Computed values

We ran HSE06 hybrid DFT on Hg(NH2)Cl in Pmma and found that its calculated E<sub>g</sub>^dir is 3.98 eV, its bandgap calculated with spin–orbit coupling (SOC) is 3.87 eV and its calculated direct band gap with SOC is 3.97 eV. When CaMn<sub>3</sub>(CO<sub>3</sub>)<sub>4</sub> in R32, no. 155 is calculated with HSE06 hybrid DFT, the calculated E<sub>g</sub>^dir is 5.17 eV. We ran HSE06 hybrid DFT on RbAuUSe<sub>3</sub> in Cmcm, no. 63 and found that its calculated E<sub>g</sub>^dir is 2.11 eV. When Na<sub>3</sub>Dy<sub>3</sub>SnSe<sub>8</sub> in R-3m, no. 166 is calculated with HSE06 hybrid DFT (remark: 4f levels left out), the calculated E<sub>g</sub>^dir is 0.83 eV. We ran HSE06 hybrid DFT on CmFeAsO in P4/nmm, no. 129 and found that its calculated E<sub>g</sub>^dir is 1.09 eV and its bandgap calculated with spin–orbit coupling (SOC) is 1.05 eV. When Na<sub>2</sub>CeSb<sub>2</sub>S<sub>6</sub> in C2/m, no. 12 is calculated with r²SCAN+rVV10, the calculated E<sub>g</sub>^dir is 0.65 eV and the bandgap calculated with spin–orbit coupling (SOC) is 0.55 eV. When Cs<sub>2</sub>Al<sub>2</sub>Si<sub>3</sub>O<sub>10</sub> in Fdd2, no. 43 is calculated with HSE06 hybrid DFT, the calculated E<sub>g</sub>^dir is 6.58 eV and the bandgap calculated with spin–orbit coupling (SOC) is 6.58 eV. When Cs<sub>2</sub>NdHoO<sub>4</sub> in P-3m1, no. 164 is calculated with HSE06 hybrid DFT (remark: 4f levels left out), the calculated E<sub>g</sub>^dir is 4.34 eV. We ran r2SCAN meta-GGA on AgBiF<sub>4</sub> in I4<sub>1</sub>md, no. 109 and found that its calculated E<sub>g</sub>^dir is 3.50 eV and its bandgap calculated with spin–orbit coupling (SOC) is 2.80 eV. When NaCd<sub>2</sub>GaS<sub>4</sub> in I-42m, no. 121 is calculated with HSE06 hybrid DFT, the calculated E<sub>g</sub>^dir is 2.77 eV and the bandgap calculated with spin–orbit coupling (SOC) is 2.77 eV. We ran HSE06 hybrid DFT on Tl3Mg2VF9 in P-3m1 and found that its calculated E<sub>g</sub>^dir is 2.90 eV and its bandgap calculated with spin–orbit coupling (SOC) is 2.69 eV. We ran HSE06 hybrid DFT on UNa2KBr6 in R3, No. 146 and found that its calculated E<sub>g</sub>^dir is 3.19 eV.